Simulation summary

We ran DFT-PBEsol on PdTiZn2 (F-43m) and found that its wavenumber of the lowest-lying optical phonon at the Brillouin zone centre (negative if imaginary) is 132.9 cm-1, its dimensionless electron–phonon coupling λel-ph is 0.329 and its mean free path le of conduction electrons at 300 K is 4.649 nm.
We ran rev-vdW-DF2 on PbSH2 (Cm) and found that its wavenumber of the lowest-lying optical phonon at the Brillouin zone centre (negative if imaginary) is -77.79 cm-1.
We ran rVV10 on SnWS3Se (P3m1) and found that its wavenumber of the lowest-lying optical phonon at the Brillouin zone centre (negative if imaginary) is 25.24 cm-1.
We ran DFT-PBEsol on Al2LiNaTe4 (I-4) and found that its wavenumber of the lowest-lying optical phonon at the Brillouin zone centre (negative if imaginary) is 37.53 cm-1, its mean electronic dielectric constant ε∞ is 5.993, its isotropically averaged refractive index n(λ → ∞) is 2.448 and its linear birefringence (e-ray index minus o-ray index) is 0.029.
We ran MACE-MPA-0 (machine-learned potential) on CaPtZn2 (P4/mmm) and found that its wavenumber of the lowest-lying optical phonon at the Brillouin zone centre (negative if imaginary) is -55.39 cm-1.
We ran PET-OMat-S (machine-learned potential) on Lu2RhZr (P4/mmm) and found that its wavenumber of the lowest-lying optical phonon at the Brillouin zone centre (negative if imaginary) is 65.44 cm-1.
When GaGe2Sb (I-42d) is calculated with SevenNet-l3i5 (machine-learned potential), the wavenumber of the lowest-lying optical phonon at the Brillouin zone centre (negative if imaginary) is 53.94 cm-1.
We ran DFT (r2SCAN) on CaEuLa2Mg2 (I4/mmm) and found that its wavenumber of the lowest-lying optical phonon at the Brillouin zone centre (negative if imaginary) is 45.25 cm-1.
We ran PET-OMat-S (machine-learned potential) on CsInSe (C2/m) (remark: doubtful: it relaxed to a cell whose proportions differ from the given one's by over 8%) and found that its wavenumber of the lowest-lying optical phonon at the Brillouin zone centre (negative if imaginary) is 32.93 cm-1.
When HfZr2Pt3Ga3 (Amm2) is calculated with DFT (r2SCAN), the wavenumber of the lowest-lying optical phonon at the Brillouin zone centre (negative if imaginary) is 91.81 cm-1.
We ran DFT-PBEsol on S5Te2Zn7 (R3m) and found that its wavenumber of the lowest-lying optical phonon at the Brillouin zone centre (negative if imaginary) is 27.87 cm-1, its average κL at 300 K is 8.409 W/mK, its phonon thermal conductivity κph in the plane normal to c at 300 K is 9.758 W/mK and its directionally averaged lattice thermal conductivity at 300 K without isotope scattering is 8.730 W/mK.
We ran hybrid DFT (HSE06) on GeO8Si3 (Pmmm) and found that its wavenumber of the lowest-lying optical phonon at the Brillouin zone centre (negative if imaginary) is 203.1 cm-1.
When Nb3S8Ti (R3m) is calculated with r2SCAN+D3(BJ), the wavenumber of the lowest-lying optical phonon at the Brillouin zone centre (negative if imaginary) is 117.4 cm-1.
We ran MACE-MPA-0 (machine-learned potential) on Ba2O6SnTa (P4/mmm) and found that its wavenumber of the lowest-lying optical phonon at the Brillouin zone centre (negative if imaginary) is -57.53 cm-1.
When KInSTe (Cc) (on the lattice of AgInSTe) is calculated with DFT (r2SCAN), the wavenumber of the lowest-lying optical phonon at the Brillouin zone centre (negative if imaginary) is 50.03 cm-1.
We ran hybrid DFT (HSE06) on Br4Cl2NaTeTl (C2) (at the lattice parameters of KNaTeBr4Cl2) and found that its wavenumber of the lowest-lying optical phonon at the Brillouin zone centre (negative if imaginary) is 16.42 cm-1.
We ran DFT (r2SCAN) on Al4As3GaNP (Cm) and found that its wavenumber of the lowest-lying optical phonon at the Brillouin zone centre (negative if imaginary) is 50.10 cm-1.
We ran PET-OMAD-S+D3(BJ) (machine-learned potential) on CGa2S (P-4m2) and found that its wavenumber of the lowest-lying optical phonon at the Brillouin zone centre (negative if imaginary) is 142.0 cm-1, its average κL at 300 K is 49.74 W/mK, its phonon thermal conductivity κph in the plane normal to c at 300 K is 57.97 W/mK, its c-axis lattice thermal conductivity at 300 K is 33.27 W/mK and its directionally averaged lattice thermal conductivity at 300 K without isotope scattering is 52.31 W/mK.
We ran MACE-MPA-0 (machine-learned potential) on yttrium dialuminide (P6/mmm) (biaxially strained by +1% in the (0001) plane) and found that its wavenumber of the lowest-lying optical phonon at the Brillouin zone centre (negative if imaginary) is 145.4 cm-1.
We ran Stillinger-Weber (force field) on CdHgSe3Zn (Cc) (-2% axial strain in the [010] direction) and found that its wavenumber of the lowest-lying optical phonon at the Brillouin zone centre (negative if imaginary) is 61.10 cm-1.
We ran DFT-PBEsol on ScNbCr4 (F-43m) and found that its wavenumber of the lowest-lying optical phonon at the Brillouin zone centre (negative if imaginary) is 198.8 cm-1.
When NbTiC (Pmmn) is calculated with DFT-PBEsol, the wavenumber of the lowest-lying optical phonon at the Brillouin zone centre (negative if imaginary) is 147.7 cm-1.
We ran DFT (r2SCAN) on InLuMg2Y2 (P-3m1) (biaxially strained by +0.75% in the (0001) plane) and found that its wavenumber of the lowest-lying optical phonon at the Brillouin zone centre (negative if imaginary) is 75.20 cm-1.
When MgLu2Zn (P4/mmm) is calculated with MACE-MPA-0 (machine-learned potential), the wavenumber of the lowest-lying optical phonon at the Brillouin zone centre (negative if imaginary) is 58.62 cm-1.
We ran MACE-MPA-0 (machine-learned potential) on PbSSeSn (P2/m) (biaxially strained by +1.6% in the (010) plane) and found that its wavenumber of the lowest-lying optical phonon at the Brillouin zone centre (negative if imaginary) is -90.31 cm-1.
We ran hybrid DFT (HSE06) on diindium sulfide (Cmcm) (biaxially strained by -3% in the (001) plane) and found that its wavenumber of the lowest-lying optical phonon at the Brillouin zone centre (negative if imaginary) is -52.56 cm-1.
When dititanium trisulfide (R-3m) is calculated with DFT (LDA), the wavenumber of the lowest-lying optical phonon at the Brillouin zone centre (negative if imaginary) is 126.3 cm-1.
We ran PET-MAD-S 1.6 (machine-learned potential) on CdBe4S4Se (R3m) and found that its wavenumber of the lowest-lying optical phonon at the Brillouin zone centre (negative if imaginary) is 42.94 cm-1.
When PdSnTe2 (R-3m) is calculated with PET-OMAD-S (machine-learned potential), the wavenumber of the lowest-lying optical phonon at the Brillouin zone centre (negative if imaginary) is 87.23 cm-1.
When HfPdSc2 (P4/mmm) is calculated with PET-OMat-S (machine-learned potential), the wavenumber of the lowest-lying optical phonon at the Brillouin zone centre (negative if imaginary) is 96.16 cm-1.
When La2Rh (Fm-3m) is calculated with hybrid DFT (HSE06), the wavenumber of the lowest-lying optical phonon at the Brillouin zone centre (negative if imaginary) is 73.03 cm-1.
We ran rVV10 on Mo3SSe4Te (Cm) (-3.6% biaxial strain in the (100) plane) and found that its wavenumber of the lowest-lying optical phonon at the Brillouin zone centre (negative if imaginary) is 80.70 cm-1.